At the hybrid DFT (HSE06) level, VPd6Cu2 in C2/m (remark: doubtful: it includes the strain energy of another functional's geometry) shows a formation energy of -0.2 eV per atom.

According to r2SCAN+SOC, CaPtCuGa2 in P4/nmm (remark: doubtful: it includes the strain energy of another functional's geometry) has a formation energy of -0.7 eV per atom.